Computed values

methylated a-SiO2 representing SiOCH, with surface densities of 2.8 nm⁻² for Si-CH3 and 1.4 nm⁻² for OH, methoxytrimethylsilane adsorbed, slab cell with a surface area of 1.45 nm²; optB88-vdW//r2SCAN+rVV10 (remark: not checked against measurements; one patch of a glass that a learned potential made; the slab may have a lower form); E_ads of the molecule (negative = bound): -1.08 eV
bare Cu(111) surface, 1,3-dimethylimidazol-2-ylidene adsorbed, slab cell with a surface area of 0.88 nm²; rev-vdW-DF2//r2SCAN+rVV10 (remark: this method missed its lab check on desorption); E_ads of the molecule (negative = bound): -1.48 eV